- trigonal In2GaN3 (indium gallium nitride) in P3m1, neutral Ga-site vacancy (site 2 of 2), 36-atom supercell, elemental reference states: SevenNet-0+D3(BJ) (machine-learned potential) energy of formation 6.7 eV
- tetragonal ScInN2 (scandium indium nitride) in P4/mmm, neutral N on the In site, 32-atom supercell, elemental reference states: MACE-MPA-0 (machine-learned potential) energy of formation 4.3 eV
- cubic BaF2 in Fm-3m, neutral Li in an interstitial position, 24-atom cell, Ba-rich growth conditions: SevenNet-l3i5+D3(BJ) (machine-learned potential) (remark: doubtful) energy of formation 0.7 eV
- orthorhombic Li2PNO2 in Cmc21, neutral N-site vacancy, 48-atom supercell, elemental reference states: r2SCAN+D3(BJ)-ATM (remark: doubtful: it includes the strain energy of another functional's geometry) energy of formation 4.4 eV
- monoclinic Al4P3Sb in Cm, neutral P on the Al site (site 4 of 4), 32-atom supercell, elemental reference states: PET-OMAD-S+D3(BJ) (machine-learned potential) energy of formation 2.7 eV
- cristobalite-type BAsO4, neutral O-site vacancy, 30-atom supercell, elemental reference states: MACE-MPA-0+D3(BJ) (machine-learned potential) energy of formation 2.7 eV
- rhombohedral AuInO2 (gold indium oxide) in R-3m, neutral O-site vacancy, 28-atom supercell, elemental reference states: DFT (PBEsol) energy of formation 2.5 eV
- trigonal GeSi3C3Sn in P3m1, neutral Cu in an interstitial position, 32-atom supercell, elemental reference states: DFT (PBEsol) energy of formation 1.1 eV